First-principles data

crystal; symmetry; case; method; remark; result
Nb3Sb2Te5; No. 217; Sb vacancy; DFT-HSE06; -; "(1+/0) CTL above the VBM 0.47 eV; (1+/0) CTL below the CBM 0.78 eV"
Li5La5Si4N12; P-4b2; N vacancy, site 8i at 0.03 0.33 0.81; DFT-HSE06; further charges may be stable; "(3+/2+) CTL above the VBM 0.97 eV; (3+/2+) CTL below the CBM 2.57 eV; (2+/1+) CTL above the VBM 1.27 eV; (2+/1+) CTL below the CBM 2.27 eV; (1+/0) CTL above the VBM 3.04 eV; (1+/0) CTL below the CBM 0.50 eV"
Pb3GeO5; No. 4; Sb at the Ge position; DFT-HSE06; -; "(1+/1−) CTL above the VBM 2.21 eV; (1+/1−) CTL below the CBM 1.10 eV"
CaZn3O4; No. 8; Cl at the O position, 2a (0.31, 0, 0.29); r2SCAN with HSE06 band edges; -; "(1+/0) CTL above the VBM 2.98 eV; (1+/0) CTL below the CBM 0.04 eV"
barium dititanate (BaTi2O5); No. 62; Fe at the Ti position, Wyckoff position 4c at (0.27, 0.25, 0.9); DFT-HSE06; -; "(1+/0) CTL above the VBM 0.91 eV; (1+/0) CTL below the CBM 3.63 eV; (0/1−) CTL above the VBM 1.67 eV; (0/1−) CTL below the CBM 2.86 eV; (1−/2−) CTL above the VBM 4.20 eV; (1−/2−) CTL below the CBM 0.33 eV"
cuprite copper(I) oxide; -; Zn at the Cu position; r2SCAN with HSE06 band edges; further charges may be stable; "(1+/0) CTL above the VBM 1.29 eV; (1+/0) CTL below the CBM 0.74 eV"
Cu2MgSnTe4; No. 82; Mg on the Cu site, Wyckoff position 2c at (0, 0.5, 0.25); DFT-HSE06; -; "(1+/0) CTL above the VBM 0.69 eV; (1+/0) CTL below the CBM 0.02 eV"
monoclinic Dy2O3; C2/m; O vacancy, site 4i at 0.03 0 0.66; DD-RSH-CAM; 4f levels left out; "(1−/2−) CTL above the VBM 6.21 eV; (1−/2−) CTL below the CBM 0.62 eV"